Simulation summary

PBEsol ΔSCF on r2SCAN+rVV10 geometries predicts that a C atom (bonded to H and 2 O, and to O of the surface) of intact adsorbed HCOOH on hydroxylated monoclinic ZrO2(-111), with 4.5 bridging OH per nm² (coverage 0.75 per nm²) (remark: its lab check passed, but had no case like this; at best metastable, as a reacted form is lower; a bond of the surface opens) has a binding energy Eb of the carbon 1s level with respect to the vacuum level of the surface without adsorbates (calibrated to one measured line) of 293.56 eV.
r2SCAN+rVV10 gives coherently strained Co on V(100) (1 monolayer) (remark: the slab's magnetism may be an artefact) a work function, φ of 4.35 eV, a shortest interfacial bond length to substrate V of 2.43 Å, a Bader charge q per atom, first atomic layer of -0.64 e, a magnitude of the Hirshfeld spin moment per top-layer atom of 1.38 μ_B and a d-band center of the topmost atomic layer (EF = 0) of -1.48 eV.
DFT (PBEsol) gives wurtzite Ga0.75Sc0.25N with Al on 33.3% of the cation sites (stress-free, one quasi-random Ga20Al16Sc12N48 cell, single domain) (remark: not checked against measurements) an e33 of 1.85 C m⁻², an e31 of -0.61 C m⁻², an e15 of -0.28 C m⁻² and an effective e31 of a clamped film of -1.51 C m⁻².
rev-vdW-DF2 predicts that the Si(CH3)3(OC(CF3)(CHC(CF3)(O)))/Ir(111) adsorption system has a minimum adsorbate–surface C–Ir distance of 2.14 Å, a minimum adsorbate–surface O–Ir distance of 2.04 Å, a r_max(C–Si), adsorbate-internal bonds of 1.87 Å, a Si–O bond distance in the adsorbate of 1.75 Å, a r_max(O–C), adsorbate-internal bonds of 1.39 Å and a d_max(C-C) within the adsorbate of 1.54 Å.
r2SCAN+rVV10 on rescaled r2SCAN geometries predicts that the V_Al–N complex in cubic Al3Sc in Pm-3m (vacancy creation plus N insertion beside 3 Al and 2 Sc, NH3 dissociating to supply N and give off H2, removed Al at the pure element's chemical potential) (remark: not checked against measurements) has a solution energy without ZPE correction of 1.14 eV and a ZPE-corrected solution energy (ZPE from r2SCAN) of 0.72 eV.
DFT (r2SCAN) gives an As DB with one Al, one Ga and one In back bond near the Al2O3/As-terminated In0.5Ga0.5As(001) interface (0.8 Å into the In0.5Ga0.5As from interface 2, the lower As-terminated (001) face of In0.5Ga0.5As against Al2O3, Fermi level at the VBM of In0.5Ga0.5As, against H2 molecules) (remark: one site in one model; not checked against measurements) a defect formation energy from the H-passivated site, charge state -1 of 0.44 eV.
transition-state theory on optB88-vdW//r2SCAN+rVV10 gives the reaction Ru(tmm)(CO)3 → Ru(CO)3* + tmm* (Ru(tmm)(CO)3 = tricarbonyl(trimethylenemethane)ruthenium) at a full inhibitor layer of butanethiol (bound by BuSH → C4H9S* + H*; 5.1 per nm²), less one molecule per cell, on bare C54-TiSi2(001) (1.57 nm² cell, gas at 10 Pa) (remark: not checked against measurements; from a constrained structure, not a true saddle; the slab has a lower form; with estimated vibrations) a log k (base 10, k in s⁻¹) for the surface reaction from the adsorbed state at 250 °C of -25.3.
DD-r2SCAN predicts that scandium substituting for gallium (Sc_Ga) in monoclinic Ga2O3 (lowest-energy structure taken separately for each charge) (remark: not checked against measurements) has a relaxation volume in charge state 0 of 6.3 Å3, a rate of change of formation energy with (001) in-plane biaxial tensile strain at charge 0 of -115 meV/% and a strain derivative of the defect formation energy under uniaxial tension along [100], charge state 0 of -27 meV/%.